Calculations on an O atom (neighbours Ga at 1.82 Å (which has 4 O), In at 2.14 Å (4 O), In at 2.19 Å (6 O); 2.94 Å from the defect) at an O vacancy holding two H (charge 0; as two H on metals; the missing O was bonded to 2 In and 2 Zn; nearest metals In at 2.0 Å, Zn at 2.2 Å, In at 2.3 Å, Zn at 2.5 Å and Zn at 3.5 Å) in amorphous InGaZnO4 of low density (5.53 g/cm³) with r²SCAN (remark: not checked against measurements; a learned potential made the glass; with the core hole its sign may differ) yield an initial-state chemical shift of the O 1s binding energy from its mean in the defect-free film of -0.24 eV and an O 1s BE shift (initial state only, same atom, defective minus pristine) of -0.49 eV.